Calculated properties

Crystal  Symmetry  System  Functional  Result
CaZn3Te4  Amm2  -  MACE-MPA-0 (machine-learned potential)  average volume per atom 35.0 Å³ per atom
HfVS4  -  freestanding sheet, on the lattice of HfVSe4  DFT-PBE  magnetic moment per atom 0.00 μB/atom
CuMn2AsSe4  Cm  -  DFT-PBEsol  average volume per atom 22.5 Å³ per atom
Hf3Zr2N5  C2/m  -0.8% uniaxial strain along [001]  DFT-PBEsol  calculated band-gap energy 0.00 eV